Calculated properties

At the DFT-HSE06 level, K$_2$ZnCl$_4$ (space group C2/m, monoclinic) shows a calculated VBM–CBM gap of 5.48 eV. According to HSEsol, SiH$_3$Br (space group Cmc2$_1$, orthorhombic) has a calculated VBM–CBM gap of 5.92 eV. At the DFT-r2SCAN level, TiPtNi$_2$Si$_4$ (space group Pm, monoclinic) (-3% strain along the [001] axis, no transverse cell relaxation) shows a calculated VBM–CBM gap of 0.00 eV. At the DFT (LDA) level, V$_2$Cr$_3$ (space group I4/mmm, tetragonal) (-3% (001) biaxial strain) shows a calculated VBM–CBM gap of 0.00 eV. According to DFT-PBEsol, MnCdAl$_2$ (space group I4/mmm, tetragonal) (remark: not the ground state) has a calculated VBM–CBM gap of 0.00 eV. According to DFT-r2SCAN, SrIrPd (space group Imma, orthorhombic) has a calculated VBM–CBM gap of 0.00 eV. At the DFT-PBEsol level, Ta$_2$GaSi (space group P6$_3$/mmc, hexagonal) shows a calculated VBM–CBM gap of 0.00 eV. At the DFT-HSE06 level, NiCu$_3$Al (space group I4mm, tetragonal) (under 7.5 GPa pressure) shows a calculated VBM–CBM gap of 0.00 eV. At the DFT-HSE06 level, Co$_3$As (space group Pm$\bar{3}$n, cubic) shows a calculated VBM–CBM gap of 0.00 eV. At the DFT-PBEsol level, Y$_3$Lu$_3$Ta$_2$O$_{14}$ (space group C2, monoclinic) ([010]–[001] shear strain: +1.2%) shows a calculated VBM–CBM gap of 3.37 eV. At the DFT-r2SCAN level, Nb$_4$Al (space group Fmmm, orthorhombic) (under uniaxial strain of -1.5% in the [001] direction) shows a calculated VBM–CBM gap of 0.00 eV. At the rev-vdW-DF2 level, Ti2ZrSnS8 (space group P2/m) shows a calculated VBM–CBM gap of 0.00 eV.